Simulation summary

surface-bound AlH₂I on aluminum-terminated Ni₂Al₃(10-11) by rev-vdW-DF2 (remark: this method missed its lab check on binding energies) → harmonic free energy of adsorption at 10 Pa (200 °C) -1.22 eV, harmonic free energy of adsorption at 10 Pa (300 °C) -0.96 eV, harmonic free energy of adsorption at 10 Pa (400 °C) -0.70 eV
reaction N2* → 2 N* on Al/Cu-terminated θ-CuAl2(101) by rev-vdW-DF2 → N-N distance in the transition state (breaking bond) 1.86 Å, magnitude of the transition state's imaginary frequency (rigid slab) 384 cm-1, net Bader charge on the adsorbate in the transition state -3.52 e, zero-point correction to the forward barrier -0.02 eV
amorphous In-Zn mixed oxide with a molar In-to-Zn ratio of 1:5, O atom (bonded to 4 Zn; 3.27 Å from the defect) at an O vacancy with one H 2.7 Å away (charge -1; as H on metal; the missing O was bonded to 4 Zn; the metals nearest to the vacant site are Zn at 1.6 Å, Zn at 1.7 Å, Zn at 1.7 Å, Zn at 2.8 Å and Zn at 3.1 Å) by r²SCAN (remark: such values missed their lab check; a learned potential made the glass; metals trap two of the electrons, and in HSE06 such forms are almost never as stable as charge +1) → quadrupole coupling C_Q of ¹⁷O -1.91 MHz, field-gradient asymmetry η 0.69
tetragonal P42/nmc ZrO₂ with Ho substituting 12.5% of the cation sites and charge-compensating vacancies on 3.12% of the O sites, fully relaxed Zr₂₈Ho₄O₆₂ supercell, one special quasi-random structure by HSE06 (remark: not checked against measurements) → mean optical permittivity 4.60
Ta₄₅Al₃₀N₂₅ as a non-crystalline solid, quenched from the melt by PBEsol (remark: a learned potential made the glass) → density 10.8 g/cm³
solid Cr(C7H8)(C7H5N) (C7H8 has SMILES Cc1ccccc1, C7H5N has SMILES N#Cc1ccccc1), orthorhombic molecular crystal in Pbca with 8 formula units in the unit cell by r2SCAN+rVV10//rev-vdW-DF2 (remark: the same calculation in rev-vdW-DF2 missed its lab check on differences between like compounds; melting and decomposition are ignored) → log10 of the vapor pressure in Pa (25 °C) -4.2, log10 of the vapor pressure in Pa (75 °C) -1.3, log10 of the vapor pressure in Pa (125 °C) 0.8, log10 of the vapor pressure in Pa (175 °C) 2.4, sublimation temperature at a vapor pressure of 1 Torr 438 K
a single Fe adatom at a close-packed step of Ag(100) by r2SCAN+rVV10 (remark: this method missed its lab check on metal adatoms; one such structure, met by chance) → adsorption energy from the free atom, once it has entered or rearranged the surface -3.098 eV
bare Si0.5Ge0.5(100), with buckled dimers (p(2×2)), Cl atom (bonded to Zr; one of 2 alike) of intact adsorbed ZrCl4, coverage 0.82 per nm² by PBEsol ΔSCF on r2SCAN+rVV10 geometries (remark: not checked against measurements; one random arrangement of the alloy) → core-level Cl 2p3/2 binding-energy shift (relative to Cl bonded to Zr in gaseous ZrCl4) -2.60 eV